crystal; system; theory; remark; core-level Si 2p binding-energy shift (relative to the mean line inside the Si) [eV]
model 2 of the SiO₂/Si(111) interface; "Si atom (bonded to 4 O at 1.61 to 1.62 Å; 4.9 Å into the amorphous SiO2 from the interface) in a stack"; HSE06 ΔSCF; "atoms' shifts narrowly missed their lab check; one small model of the interface; the frozen core made Si's shifts 12% too large in test molecules; includes this model's interface dipole"; 3.85